First-principles data

formula	space group	case	functional	shortest Ge–S bond length, q = +2 [Å]	germanium displacement from the lattice site in the +2 charge state [Å]	shortest Ge–S bond length, q = 0 [Å]	germanium displacement from the lattice site in the 0 charge state [Å]	shortest Ge–S bond length, q = -1 [Å]	germanium displacement from the lattice site in the -1 charge state [Å]
1T-hafnium disulfide	P-3m1	Ge_{Hf}	DD-RSH-CAM	2.22	0.79	2.41	0.01	2.47	0.01